DFT results

monoclinic SiGe (space group Cm, no. 8)
functional: PET-OMat-S (machine-learned potential)
ΔE vs. Pmma order: -0.758 meV atom⁻¹